1. RhSi (rhodium monosilicide) (space group Pnma, orthorhombic), one P atom captured by the Si monovacancy, P next to 6 Rh and 2 Si: PBEsol on rescaled r2SCAN geometries (remark: not checked against measurements; the lowest interstitial has a host atom off its site, which may take a high barrier to reach; in the undisturbed crystal it would dissolve less, bind to vacancies more strongly and perhaps move faster) binding energy of interstitial P to the vacancy (positive if they attract, without zero-point energy) 5.71 eV, binding energy of interstitial P to the vacancy (positive if they attract, with zero-point energy from r2SCAN) 5.71 eV
2. reaction Ru(C2H5)Cp(CO)2* → Ru(cyclo[CCHCHCHCH])(C2H5)(CO)2* + H* on Ru(0001) precovered with 5.0 O per nm², 1.59 nm² cell: r2SCAN+rVV10//rev-vdW-DF2 (remark: the same calculation in rev-vdW-DF2 missed its lab check on clean surfaces' barriers) activation barrier from the adsorbed reactant 0.48 eV
3. O-site F dopant in a-InGaZnO4 (3 K/ps quench), at an O site originally bonded to Zn at 1.97 Å, In at 2.10 Å, In at 2.27 Å, In at 2.45 Å: HSE06 (remark: a learned potential made the glass; not checked against measurements; one site in one model) Fermi level, counted upwards from the conduction band minimum, at which the ion takes two electrons and parts into a neutral O vacancy and a distant ion (charge +1) 0.76 eV
4. bare Al(111), band of the symmetric C-H stretch of CH3 bonded to Si (2 modes per cell) at the reacting site after the step SiMe3* → SiMe2* + Me* (earlier: SiMe3(NMe2) dissociates at its bond to NMe2), 1.1 nm² cell: rev-vdW-DF2 (remark: the product may have lower forms) mean length of the stretching bonds 1.105 Å
5. amorphous phase of In-Ga-Zn-O with 1:4:1 cation stoichiometry, O atom (bonded to 2 In and 1 Ga; to 3 In and 1 Ga without the defect; 2.58 Å from the defect) at interstitial H (charge -1; as a hydroxyl; nearest metals Ga at 2.5 Å, Zn at 2.7 Å, In at 2.7 Å, Ga at 3.0 Å and In at 3.0 Å): r2SCAN (remark: not checked against measurements; a learned potential made the glass; it may ionize in a larger cell; metals trap two of the electrons, and in HSE06 such forms are almost never as stable as charge +1; includes a lasting rearrangement of the glass; without the cell's charged background, about 0.2 eV higher per unit of positive charge; with the core hole its sign may differ) initial-state O 1s binding-energy shift (relative to its element's mean in the defect-free film) -0.24 eV, initial-state O 1s binding-energy shift (relative to the same atom without the defect) -0.99 eV
6. aqueous conversion of [Ge(C4H4O5)(OH)3]⁻ (trigonal bipyramidal, singlet, ligand bound by 1 alcohol O and 1 carboxyl O, protonated at carboxyl O) to [Ge(C4H3O5)(OH)2(H2O)]⁻ (octahedral, singlet, ligand bound by 1 alcohol O and 2 carboxyl O), balanced by liquid water; ligand, in any protonation state: L-malate: LC-ωPBE-D3(BJ)/SMD//B3LYP-D4 with no outer waters (remark: not checked against measurements) standard Gibbs energy change at 25 °C 14.5 kJ/mol
7. a P vacancy near the interface of Al2O3 on In-terminated InP(001), 2.0 Å into the InP from interface 1, the upper cation-terminated (001) face of InP against Al2O3, at a site bonded to 4 In: TASK (remark: one site in one model; includes a wider rearrangement of the stack; a charge may be bound only by the small cell; the same calculation in HSE06 missed its lab check) effective correlation energy U (charge +1) 1.62 eV
8. α-cristobalite SiO2(101) surface with 4.9 single silanols/nm², etch step (*CH2)SiF3 + HF(g) → *CH3 + SiF4(g) (HF breaking the last Si-C back bond), 1.63 nm² cell: r2SCAN+rVV10 (remark: charges from the smooth valence density) Bader charge of the reacting C atom at the transition state -1.41 e, Bader charge of the reacting Si atom at the transition state 3.22 e, Bader charge of the reacting F atom at the transition state -0.79 e, Bader charge of the reacting H atom at the transition state 0.50 e
9. pristine (111) facet of Pd, ordered monolayer of the thiol C8H18S (R-SH → RS* + ½ H2, R = octyl), 5.09 molecules per nm², 1 per cell: r2SCAN+rVV10 on rev-vdW-DF2 geometries (remark: not checked against measurements; r2SCAN+rVV10's magnetism here may be an artefact) reaction energy per molecule (from the uncoated surface and the gas, negative if favourable) -2.18 eV, work function of the uncoated surface 5.34 eV
10. cubic diindium trioxide, (Ge_{In}–C_{O}) defect complex, in its lowest form at each charge: DD-r2SCAN (remark: not checked against measurements) lowest principal value of the elastic dipole (positive if it expands the crystal) (charge +3, Fermi level at the valence band top) 0.0 eV, middle principal value of the elastic dipole (positive if it expands the crystal) (charge +3, Fermi level at the valence band top) 13.2 eV, highest principal value of the elastic dipole (positive if it expands the crystal) (charge +3, Fermi level at the valence band top) 19.5 eV
11. pristine Ir(111) slab, band of the Ir-H stretch of IrH bonded to 9 Ir (one mode per cell) at the reacting site after the step Pt(MeCp)Me3 → C9H15Pt* + H* (Pt(MeCp)Me3 dissociates at a C-H bond of the ring's methyl), 1.0 nm² cell: PBEsol (remark: not checked against measurements; the product may have lower forms) infrared intensity (per cell, field normal to the surface) 0.4 km/mol
12. H2O* → OH* + H* step on the (111) facet of Rh precovered with 1.3 hfac per nm², 1.57 nm² cell, hfac: hexafluoroacetylacetonate: harmonic transition-state theory on r2SCAN+rVV10//rev-vdW-DF2 (remark: the same calculation in rev-vdW-DF2 missed its lab check on clean surfaces' barriers; the slab's lower magnetic state isn't used) log10 of the forward rate constant in s⁻¹ (200 °C) 1.0, log10 of the forward rate constant in s⁻¹ (300 °C) 3.2, log10 of the forward rate constant in s⁻¹ (400 °C) 4.7, log10 of the backward rate constant in s⁻¹ (300 °C, per site at unit coverages) 5.0
13. rhombohedral barium metatitanate (space group R3m, rhombohedral), point defect Fe_{i}: r2SCAN with HSE06 band edges (remark: a further charge may be stable; a lower state may be missing) highest stable charge 4 e, lowest stable charge 1 e
14. amorphous phase of In-Ga-Zn-O with 3:1:1 cation stoichiometry, O atom (bonded to 2 In and 2 Zn; to 2 In and 1 Zn without the defect; 3.59 Å from the defect) at interstitial H (charge -1; as H on metal; nearest metals Ga at 1.8 Å, In at 1.9 Å, Zn at 3.0 Å, In at 3.4 Å and In at 3.4 Å): r2SCAN (remark: such values missed their lab check; a learned potential made the glass; usually not the lowest form at this charge) quadrupole coupling C_Q of ¹⁷O 4.33 MHz, field-gradient asymmetry η 0.20
15. a Ge vacancy near the interface of GeO2 on Ge(001), 0.1 Å into the amorphous GeO2 from interface 2, at a site bonded to 1 Ge + 3 O, Fermi level at the VBM of Ge, against Ge: HISS (remark: one site in one model; the defect moves or rebonds away from this site; not checked against measurements) formation energy (charge -1) 3.08 eV, formation energy (charge -2) 3.76 eV
16. amorphous HfO2/amorphous Al2O3 heterostructure, Hf atom (bonded to 6 O at 2.07 to 2.26 Å and 1 Al at 3.10 Å; 2.1 Å from the defect's centre; 1.4 Å into the amorphous HfO2 from the interface) at an O vacancy (charge 0; 0.1 Å into the amorphous Al2O3 from the interface) in a stack: r2SCAN ΔSCF on HSE06 geometries (remark: atoms' shifts narrowly missed their lab check; one small model of the interface; a lower structure may be missing; the frozen core made Hf's shifts 21% too large in test molecules) core-level Hf 4f binding-energy shift (relative to the mean line inside the amorphous HfO2 without the defect) -0.29 eV
17. the second transition state in the aqueous cleavage of the Si-O bond of Si(OSiH3)F2-OSiH3 (a cluster model of SiO2) by H3PO4, 1 further explicit water, etchant at 1 mol/L, associative path; at this point: Si-O breaks and H transfer: B3LYP-D4/C-PCM Si-O distance (bond to the leaving group) 1.850 Å, magnitude of the imaginary frequency 714 cm-1
18. cubic gallium monoarsenide, (Ga_{As}–Ga_{As}) defect complex, charge +1, spin 1/2, about Cs symmetry, nucleus: Ga with 2 As at 2.42 Å and 2 Ga at 2.43 to 2.63 Å, 2.63 Å from the atom with the most spin: HSE06 (remark: the ground state is unsure; the isotropic part lacks core polarization) principal ⁶⁹Ga hyperfine value (smallest in size) -44.9 MHz, principal ⁶⁹Ga hyperfine value (middle in size) -49.5 MHz, principal ⁶⁹Ga hyperfine value (largest in size) -54.2 MHz
19. wurtzite aluminium nitride, (Zn_{Al}–Ge_{Al}) defect complex, charge -1, spin 1/2, about C1 symmetry, nucleus: N with 3 Al at 1.86 to 1.88 Å and 1 Ge at 1.99 Å, 1.99 Å from the atom with the most spin: HSE06 (remark: this charge is never the stable one) principal ¹⁴N hyperfine value (smallest in size) 68.4 MHz, principal ¹⁴N hyperfine value (middle in size) 68.6 MHz, principal ¹⁴N hyperfine value (largest in size) 87.4 MHz, core-polarization part of the isotropic ¹⁴N hyperfine coupling -5.12 MHz
20. freestanding ZrO2 membrane with (110) faces and 6 cation layers, derived from the tetragonal P42/nmc polymorph, indexed on a 3.6 × 3.6 × 5.2 Å cell, with 1 HCl taken up on each face per 26 Å² cell: HSE06 on r2SCAN+rVV10 geometries (remark: not checked against measurements; it may have no barrier to the lower form; sensitive to the arrangement of H; only metastable; the k-mesh can miss a band edge) ionisation energy (face with the higher vacuum level) 7.88 eV, ionisation energy (face with the lower vacuum level) 7.74 eV, electron affinity (face with the higher vacuum level) 2.96 eV, electron affinity (face with the lower vacuum level) 2.82 eV, calculated band gap (counting any surface states) 4.93 eV
21. amorphous phase of In-Ga-Zn-O with 1:1:4 cation stoichiometry, O atom (bonded to 3 Zn; to 1 In and 3 Zn without the defect; 3.40 Å from the defect) at an O vacancy with one H 3.6 Å away (charge -1; as H on metal; the missing O was bonded to 2 In and 2 Zn; the metals nearest to the vacant site are In at 1.8 Å, In at 2.1 Å, Zn at 2.3 Å, Zn at 2.4 Å and In at 3.5 Å): HSE06 on r2SCAN geometries (remark: such values missed their lab check; a learned potential made the glass; it may ionize in a larger cell; metals trap two of the electrons, and in HSE06 such forms are almost never as stable as charge +1) quadrupole coupling C_Q of ¹⁷O 3.06 MHz
22. ordered Hf0.5Zr0.5O2 (space group Pc, monoclinic), point defect Au_{Hf}, net spin 0 μB at charge -1 and 1 μB at charge -2: DD-r2SCAN (remark: such barriers missed their lab check, and real ones can be far lower) classical capture barrier from the configuration-coordinate curves (electron capture at charge -1) 0.58 eV, Marcus capture barrier (electron capture at charge -1) 0.58 eV
23. V_O–Cl pair near the monoclinic HfO2(001)/amorphous SiO2 heterointerface, 0.2 Å into the monoclinic HfO2 from interface 1: HISS (remark: one site in one model; shallow levels aren't counted; the defect moves or rebonds away from this site; includes a wider rearrangement of the stack; its depth differs with its charge) stable charge with the Fermi level at the VBM of monoclinic HfO2 1 e, stable charge with the Fermi level at the CBM of monoclinic HfO2 -1 e
24. 4H-carborundum, vanadium-on-Si substitution paired with a Sc-on-Si substitution, on the quasi-cubic site of Si and the quasi-cubic site of Si, net spin 0 μB at charge 0 and 1 μB at charge -1, in a metastable form at charge 0: HSE06 + one-dimensional multiphonon theory (remark: other routes probably dominate; such values missed their lab check badly, and real capture can be far faster) direct multiphonon capture cross-section at 150 K (hole capture at charge -1) 1.4e-20 cm², direct multiphonon capture cross-section at 450 K (hole capture at charge -1) 1.4e-20 cm², direct multiphonon capture coefficient at 300 K (hole capture at charge -1) 9.3e-14 cm³/s, activation energy of the capture cross-section near 300 K (hole capture at charge -1) 0.00 eV
25. the aqueous cleavage of the Si-N bond of Si(NHSiH3)2(NH2)-NHSiH3 (a cluster model of silicon nitride) by HF with H3PO4, 3 further explicit waters, etchant at 1 mol/L, its parts already together, associative path: LC-ωPBE-D3(BJ)/SMD//B3LYP-D4 (remark: this method missed its lab check) Gibbs energy of the reactant complex relative to the separated reactants (25 °C) -15.9 kJ/mol, Gibbs energy of the first transition state relative to the separated reactants (Si-F forms and H transfer, 25 °C) 20.5 kJ/mol, Gibbs energy of the first intermediate relative to the separated reactants (adduct, 25 °C) -45.7 kJ/mol, Gibbs energy of the second transition state relative to the separated reactants (H transfer, 25 °C) -44.0 kJ/mol, Gibbs energy of the second intermediate relative to the separated reactants (adduct, 25 °C) -49.4 kJ/mol, Gibbs energy of the third transition state relative to the separated reactants (Si-N breaks, 25 °C) -23.7 kJ/mol
26. Ga–P bond cleavage in Ga(OH)2(H2O)-PH2 (a cluster model of GaP) by H3PO4 in aqueous solution, 2 further explicit waters, etchant at 1 mol/L, a path on which the metal first binds the new group: ωB97M-V/C-PCM//B3LYP-D4 (remark: this method missed its lab check; includes the metal's uptake of water; the metal may hold too few waters) Gibbs energy of the reactant complex relative to the separated reactants (25 °C) -24.1 kJ/mol, Gibbs energy of the first transition state relative to the separated reactants (Ga-O forms, 25 °C) 5.8 kJ/mol, Gibbs energy of the first intermediate relative to the separated reactants (with the bond whole and a new group other than water on the metal, 25 °C) -53.4 kJ/mol, Gibbs energy of the second transition state relative to the separated reactants (2 H transfers, 25 °C) 13.8 kJ/mol, Gibbs energy of the second intermediate relative to the separated reactants (with the bond whole and a new group other than water on the metal, 25 °C) -25.5 kJ/mol, Gibbs energy of the product complex relative to the separated reactants (25 °C) -27.2 kJ/mol
27. TiAlN2 (space group I41/amd), interstitial P, another low site, P takes a site of N and pushes that atom out, P next to 3 Al and 3 Ti and 2 N, host N displaced off the lattice sites, 0.08 Å from the nearest ideal N site: r2SCAN vibrational energy ħω of P in the fixed host (lowest of three modes) 53 meV, vibrational energy ħω of P in the fixed host (middle of three modes) 60 meV, vibrational energy ħω of P in the fixed host (highest of three modes) 67 meV
28. clean (010) face of orthorhombic NiSi (Pnma, shortest axis b), Cl atom (bonded to P) of intact adsorbed PCl3, coverage 0.89 per nm²: RPBE ΔSCF on r2SCAN+rVV10 geometries (remark: not checked against measurements; the thin slab distorts; the surface is metastable, as it has a lower form; at best metastable, as a reacted form is lower) core-level Cl 2p3/2 binding-energy shift (relative to Cl bonded to P in gaseous PCl3, after adding the adsorbate-free surface's work function) -3.10 eV
29. pristine W(110) slab, band of the bend of CH bonded to two C and Ru (mixed with the C-C stretch of CH bonded to two C and Ru; the highest in wavenumber of 6 such; 2 modes per cell) at the reacting site after the step RuCp2 → Ru(C5H5)* + C5H5*, 1.1 nm² cell: r2SCAN+rVV10 (remark: such values missed their lab check in r2SCAN+rVV10; the product may have lower forms) harmonic wavenumber of the band's lowest mode 1443 cm-1, harmonic wavenumber of the band's highest mode 1449 cm-1
30. parallel bilayer of GaSe-type AlS on PtS2 with its upper layer shifted 5/12 of the cell's long diagonal from AbC CaaC stacking, sites lettered from the bottom, anions in capitals, strained to a common lattice, AbC AbbA is at 1/3: r2SCAN+rVV10 (remark: not checked against measurements) energy relative to AbC AbbA stacking 8.25 meV per unit cell, interlayer spacing between the facing atomic planes 3.176 Å, electrostatic potential step (vacuum above minus below) 196.1 mV
31. perovskite-type BaTiO3 in which strontium replaces 2 of the barium atoms and hafnium replaces 2 of the titanium atoms in 8 formula units, one quasi-random cell, stress-free, space group Cm, pseudocubic axes a ≤ b ≤ c, single domain at 0 K and fixed strain: PBEsol (remark: the same calculation in r2SCAN+rVV10 missed its lab check; the cell is polar, so this may be a frozen ferroelectric's response) permittivity between fields of ±1 MV/cm (along b) 65.5, polarization induced by 1 MV/cm (along b, in the stiffer sense) 4.49 μC/cm², energy density stored at 1 MV/cm (along b, in the stiffer sense) 2.17 J/cm³, polarization induced by 1 MV/cm (along b, in the softer sense) 6.93 μC/cm², energy density stored at 1 MV/cm (along b, in the softer sense) 4.02 J/cm³
32. AlH2Cp adsorbed on Al-terminated Ni2Al3(10-11): RPBE//rev-vdW-DF2 (remark: the same calculation in rev-vdW-DF2 missed its lab check; an adsorbate's ring lies on the surface, and has nearly left its metal) formation energy (against AlH2Cp(g)) -1.07 eV, formation energy (against Al(s), CH4(g) and H2(g)) 6.09 eV